Computed values

rev-vdW-DF2 gives an ordered monolayer of the thiol C11H22S (R-SH → RS* + H*, R = undec-10-enyl, H* on a surface anion) on unfunctionalized AlN(10-10) (4.32 molecules per nm², 2 per cell) a N_gauche in the tails of 0 per cell, an avg. no. of bonds to substrate of 1.5 per molecule and a bond length ⟨r(S_mol–Al_surf)⟩ of 2.39 Å. rev-vdW-DF2 gives an ordered monolayer of the alkyne C20H38 (R-C≡CH → RCC* + ½ H2, R = octadecyl) on bare Ni(111) (4.81 molecules per nm², 1 per cell) a N_gauche in the tails of 0 per cell, an avg. no. of bonds to substrate of 6 per molecule and a bond length ⟨r(C_mol–Ni_surf)⟩ of 1.97 Å. rev-vdW-DF2 gives an ordered monolayer of the phosphonic acid C10H6F17O3P (R-PO(OH)2 → RPO3H* + ½ H2, R = 1H,1H,2H,2H-perfluorodecyl) on bare Ir(111) (3.14 molecules per nm², 2 per cell) a N_gauche in the tails of 0 per cell, an avg. no. of bonds to substrate of 2 per molecule and a bond length ⟨r(O_mol–Ir_surf)⟩ of 2.16 Å. rev-vdW-DF2 predicts that an ordered monolayer of the alkyne C6H10 (R-C≡CH → RCC* + ½ H2, R = butyl) on clean Pt(111) (5 molecules per nm², 1 per cell) has a N_gauche in the tails of 0 per cell, an avg. no. of bonds to substrate of 5 per molecule and a bond length ⟨r(C_mol–Pt_surf)⟩ of 2.08 Å.